Computed values

PBE0-D3(BJ)//ωB97X-D3(BJ) run on gas-phase dissociative electron attachment e⁻ + HfCl3(NHMe) → HfCl3⁻ + NHMe (remark: not checked against measurements) finished: minimum energy thermochemically required for the reaction at 0 K = 3.10 eV
PBE0-D3(BJ)//ωB97X-D3(BJ) run on gas-phase dipolar dissociation e⁻ + RhH(CO) → RhH⁻ + CO⁺ + e⁻ (remark: not checked against measurements) finished: minimum energy thermochemically required for the reaction at 0 K = 15.28 eV